Compound & System & Functional & Remark & Result \\
\hline
an O vacancy with added F near the interface of amorphous SiO2 on amorphous InGaZnO4 & 0.3 Å into the amorphous SiO2 from interface 1 & HSE06 & one site in one model; a nearby site is lower; a lower state of another sort isn't counted; not checked against measurements & passivation reaction energy at the midgap Fermi level of amorphous InGaZnO₄, chemical potential set by F₂ molecules (negative if exothermic) -4.06 eV; reaction energy of passivation by HF with release of 1/2 H₂, Fermi level at midgap of amorphous InGaZnO₄ (negative = exothermic) -1.15 eV \\
O vacancy with added 2 F near the interface of amorphous Al2O3 on β-Ga2O3(-201) & 1.1 Å into the amorphous Al2O3 from interface 1 & HSE06 & one site in one model; a lower structure may be missing; not checked against measurements & passivation reaction energy (negative if exothermic) exchanging atoms with F2 molecules (Fermi level at mid-gap of β-Ga2O3) -6.60 eV; passivation reaction energy (negative if exothermic) from 2 HF, releasing H2 (Fermi level at mid-gap of β-Ga2O3) -0.79 eV \\
near-interfacial As DB site (backed by one In and two Ga) with fluorine added to it in the Al₂O₃/In₀.₅Ga₀.₅As(110) heterostructure & 1.0 Å into the In0.5Ga0.5As from interface 2, the lower (110) face of In0.5Ga0.5As against Al2O3 & r2SCAN & one site in one model; the site was built around H, so may be tight; a lower structure may be missing; the passivant doesn't stay bonded at the defect; the defect moves or rebonds away from this site; not checked against measurements & energy of reaction for passivation, with the atomic chemical potential fixed by F₂ molecules and E_F at the centre of the In₀.₅Ga₀.₅As band gap (negative if energy is released) -2.57 eV; passivation reaction energy (negative if exothermic) from HF, releasing 1/2 H2 (Fermi level at mid-gap of In0.5Ga0.5As) 0.24 eV \\
an O vacancy with added 2 F near the interface of amorphous HfO2 on amorphous In2O3 & 6.5 Å into the amorphous In2O3 from interface 1 & HSE06 & one site in one model; a lower structure may be missing; not checked against measurements & passivation reaction energy at the midgap Fermi level of amorphous In₂O₃, chemical potential set by F₂ molecules (negative if exothermic) -4.96 eV; energy of the passivation reaction with 2 HF that releases H₂ (negative = exothermic), E_F at midgap of amorphous In₂O₃ 0.85 eV \\
oxygen vacancy with incorporated fluorine near the interface between amorphous Al₂O₃ and the amorphous InGaZnO₄ beneath it & 1.2 Å into the amorphous Al2O3 from interface 1 & HISS & one site in one model; includes a wider rearrangement of the stack; a lower structure may be missing; not checked against measurements & passivation reaction energy at the midgap Fermi level of amorphous InGaZnO₄, chemical potential set by F₂ molecules (negative if exothermic) -2.65 eV; reaction energy of passivation by HF with release of 1/2 H₂, Fermi level at midgap of amorphous InGaZnO₄ (negative = exothermic) 0.39 eV \\
oxygen vacancy with incorporated fluorine near the interface between amorphous Al₂O₃ and the amorphous In₃GaZn₂O₈ beneath it & 2.2 Å into the amorphous Al2O3 from interface 1 & HSE06 & one site in one model; a nearby site is lower; a lower state of another sort isn't counted; a lower structure may be missing; not checked against measurements & passivation reaction energy at the midgap Fermi level of amorphous In₃GaZn₂O₈, chemical potential set by F₂ molecules (negative if exothermic) -3.71 eV; reaction energy of passivation by HF with release of 1/2 H₂, Fermi level at midgap of amorphous In₃GaZn₂O₈ (negative = exothermic) -0.80 eV \\
oxygen vacancy with incorporated fluorine near the interface between amorphous HfO₂ and the amorphous SiO₂ beneath it & 1.2 Å into the amorphous HfO2 from interface 1 & HISS & one site in one model; a nearby site is lower; a lower state of another sort isn't counted; a lower structure may be missing; includes a wider rearrangement of the stack; not checked against measurements & passivation reaction energy at the midgap Fermi level of amorphous HfO₂, chemical potential set by F₂ molecules (negative if exothermic) -5.09 eV; reaction energy of passivation by HF with release of 1/2 H₂, Fermi level at midgap of amorphous HfO₂ (negative = exothermic) -2.05 eV \\
oxygen vacancy with 2 incorporated fluorine atoms near the interface of amorphous HfO₂ on amorphous InGa₃Zn₂O₈ & 0.1 Å into the amorphous HfO2 from interface 2 & HSE06 & one site in one model; the defect moves or rebonds away from this site; a lower structure may be missing; not checked against measurements & passivation reaction energy at the midgap Fermi level of amorphous InGa₃Zn₂O₈, chemical potential set by F₂ molecules (negative if exothermic) -4.01 eV; energy of the passivation reaction with 2 HF that releases H₂ (negative = exothermic), E_F at midgap of amorphous InGa₃Zn₂O₈ 1.80 eV \\
Si dangling bond (backed by two Si and one O) with added F near the interface of HfO2/nitrided SiO2 on Si(001) & 0.4 Å into the Si from interface 4, the lower (001) face of Si against SiO2 & HISS & one site in one model; the site was built around H, so may be tight; a lower structure may be missing; not checked against measurements & energy of passivation with F₂ molecules as the source or sink of atoms (E_F midway between the Si VBM and CBM, negative if exothermic) -5.66 eV; reaction energy ΔE of defect + HF → passivated defect + 1/2 H₂ (Fermi level at Si midgap, negative when exothermic) -2.62 eV \\
near-interface C dangling bond (three C–Si back bonds) in Al₂O₃/4H-SiC(0001) after F addition & 1.0 Å into the 4H-SiC from interface 2, the C face, (000-1), of 4H-SiC against Al2O3 & r2SCAN & one site in one model; the site was built around H, so may be tight; a lower structure may be missing; not checked against measurements & ΔE_rxn of passivation by atom exchange with molecular F₂ (< 0 if exothermic, mid-gap Fermi level in 4H-SiC) -4.61 eV; passivation reaction energy (negative if exothermic) from HF, releasing 1/2 H2 (Fermi level at mid-gap of 4H-SiC) -1.79 eV \\
O vacancy with added 2 F near the interface of SiO2 on Si(001) (model 2) & 0.2 Å into the amorphous SiO2 from interface 1 & HISS & one site in one model; not checked against measurements & energy of passivation with F₂ molecules as the source or sink of atoms (E_F midway between the Si VBM and CBM, negative if exothermic) -9.31 eV; passivation reaction energy (negative if exothermic) from 2 HF, releasing H2 (Fermi level at mid-gap of Si) -3.23 eV \\
an O vacancy with added 2 F near the interface of amorphous Al2O3 on bixbyite In2O3(001) & 0.0 Å into the bixbyite In2O3 from interface 1 & HISS & one site in one model; not checked against measurements & passivation reaction energy E_r w.r.t. molecular F₂, with the Fermi level midway between the VBM and CBM of In₂O₃ in the bixbyite structure (negative values exothermic) -6.96 eV; passivation reaction energy (negative if exothermic) from 2 HF, releasing H2 (Fermi level at mid-gap of bixbyite In2O3) -0.88 eV \\
O vacancy with added 2 F near the interface of HfO2/SiO2 on Si0.75Ge0.25(001) strained to Si & 0.1 Å into the amorphous SiO2 from interface 1, the upper (001) face of Si0.75Ge0.25 against SiO2 & r2SCAN & one site in one model; not checked against measurements & energy of reaction for passivation, with the atomic chemical potential fixed by F₂ molecules and E_F at the centre of the Si₀.₇₅Ge₀.₂₅ band gap (negative if energy is released) -8.07 eV; passivation reaction energy (negative if exothermic) from 2 HF, releasing H2 (Fermi level at mid-gap of Si0.75Ge0.25) -2.43 eV \\